Calculated properties

Q: What does r2SCAN+rVV10 give for glassy SiAlLaOxNy (Si:Al:La = 52:34:14, O:N = 90:10) (remark: a learned potential made the glass)?
A: The isochoric specific heat capacity from harmonic phonons at 100 K is 0.218 J/g·K, the isochoric specific heat capacity from harmonic phonons at 150 K is 0.343 J/g·K, the isochoric specific heat capacity from harmonic phonons at 200 K is 0.448 J/g·K, the isochoric specific heat capacity from harmonic phonons at 250 K is 0.535 J/g·K, the isochoric specific heat capacity from harmonic phonons at room temperature is 0.606 J/g·K and the isochoric specific heat capacity from harmonic phonons at 400 K is 0.710 J/g·K.

Task: estimate the r2SCAN+rVV10 result for glassy Ta0.58Ge0.42O2.29 (remark: a learned potential made the glass).
Answer: ρ 5.973 g cm⁻³, tensile modulus 71.094 GPa, mean cation coordination number 4.984, average bond distance 1.879 angstrom and formation energy E_f -2.513 eV atom⁻¹

Q: What does r2SCAN give for a fluorine dopant on an oxygen site in glassy Sn–O (33.3 at.% Sn and 66.7 at.% O) (site average at E_F = E_v, μ values from the F2 and O2 molecules) (remark: the same calculation in HSE06 failed its lab check; a learned potential made the glass)?
A: The E_f (q = +1) is -2.59 eV.

Q: What does HSE06 give for a chromium dopant on a magnesium site in glassy Ca–Mg–Si–O (10 at.% Ca, 10 at.% Mg, 20 at.% Si and 60 at.% O) (remark: this method missed its lab check; a learned potential made the glass; HSE06 spreads holes too much in silica; only 3 of 6 sites gave a value)?
A: The 1σ site-to-site variation in the vertical trap level above E_V, charge state change +3 to +2 is 0.53 eV.

Q: What does HSE06 give for a platinum dopant on a silicon site in glassy silicon-nitrogen (42.9 at.% Si and 57.1 at.% N) (arithmetic mean over sites) (remark: this method missed its lab check in oxides; a learned potential made the glass)?
A: The vertical (Franck–Condon) 0 → -1 transition level above the VBM is 2.23 eV, the vertical charge transition level below the CBM, charge 0 to -1 is 1.98 eV, the vertical (Franck–Condon) -1 → -2 transition level above the VBM is 2.69 eV, the vertical charge transition level below the CBM, charge -1 to -2 is 1.52 eV, the vertical (Franck–Condon) -2 → -1 transition level above the VBM is 0.87 eV and the vertical charge transition level below the CBM, charge -2 to -1 is 3.36 eV.

Task: estimate the r2SCAN+rVV10 result for glassy In0.66Sn0.23Al0.11O1.615 (remark: a learned potential made the glass; this method failed its lab check; its conductivities tend to be low).
Answer: thermal conductivity at 100 K from Allen-Feldman theory 0.424 W/mK, thermal conductivity at 150 K from Allen-Feldman theory 0.561 W/mK, thermal conductivity at 200 K from Allen-Feldman theory 0.658 W/mK, thermal conductivity at 250 K from Allen-Feldman theory 0.725 W/mK, thermal conductivity at 400 K from Allen-Feldman theory 0.828 W/mK and thermal conductivity at 500 K from Allen-Feldman theory 0.859 W/mK

Task: estimate the HSE06 result for interstitial H in amorphous HfSiO4 (mean over sites) (remark: this method missed its lab check; a learned potential made the glass).
Answer: vertical (Franck–Condon) -1 → 0 transition level above the VBM 0.21 eV and vertical charge transition level below the CBM, charge -1 to 0 5.78 eV

Task: estimate the r2SCAN+rVV10 result for glassy La0.32Nb0.28Zr0.28Bi0.12O1.92 (remark: a learned potential made the glass).
Answer: isochoric specific heat capacity from harmonic phonons at 500 K 0.435 J/g·K and isochoric specific heat capacity from harmonic phonons at 600 K 0.447 J/g·K

Task: estimate the r2SCAN+rVV10 result for glassy Si0.07Sb0.18Te0.7Se0.05 (remark: a learned potential made the glass; this method failed its lab check; its conductivities tend to be low).
Answer: thermal conductivity at 600 K from Allen-Feldman theory 0.138 W/mK

Task: estimate the r2SCAN result for an arsenic dopant on an oxygen site in glassy Si–N–O (40 at.% Si, 40 at.% N and 20 at.% O) (arithmetic mean over sites) (remark: the same calculation in HSE06 failed its lab check in oxides; a learned potential made the glass).
Answer: trap level E_t − E_v (1+/0) 0.75 eV, trap level E_t − E_v (0/1-) 1.56 eV and trap level E_t − E_v (1+/1-) 1.16 eV

Q: What does r2SCAN+rVV10 give for glassy Al0.7Nb0.24La0.06O1.74 (remark: a learned potential made the glass)?
A: The average Z*(Al) is 2.94 e, the average Z*(La) is 4.13 e, the average Z*(Nb) is 5.13 e and the average Z*(O) is -2.03 e.

Q: What does r2SCAN+rVV10 give for amorphous Ti63Hf37 oxide (remark: a learned potential made the glass)?
A: The average Z*(Hf) is 5.34 e, the average Z*(O) is -2.59 e and the average Z*(Ti) is 5.04 e.

Task: estimate the r2SCAN with HSE06's shift result for glassy Ga0.16Ge0.5S0.34 (remark: a learned potential made the glass).
Answer: n at 1550 nm 3.807

Task: estimate the a learned potential result for glassy Si0.52Al0.37Sc0.11O1.76.
Answer: ρ 2.553 g cm⁻³, atomic density (N) 73.564 atoms/nm³ and mean cation coordination number 4.272

Task: estimate the r2SCAN+rVV10 result for amorphous Hf61Si39 oxide (remark: a learned potential made the glass).
Answer: ρ 6.662 g cm⁻³, tensile modulus 116.363 GPa, mean cation coordination number 5.380, average bond distance 1.963 angstrom and formation energy E_f -3.396 eV atom⁻¹

Q: What does r2SCAN give for amorphous Fe81B10C9 (remark: a learned potential made the glass)?
A: The isochoric specific heat capacity from harmonic phonons at 100 K is 0.230 J/g·K, the isochoric specific heat capacity from harmonic phonons at 150 K is 0.331 J/g·K, the isochoric specific heat capacity from harmonic phonons at 200 K is 0.391 J/g·K, the isochoric specific heat capacity from harmonic phonons at 250 K is 0.429 J/g·K, the isochoric specific heat capacity from harmonic phonons at room temperature is 0.454 J/g·K and the isochoric specific heat capacity from harmonic phonons at 400 K is 0.482 J/g·K.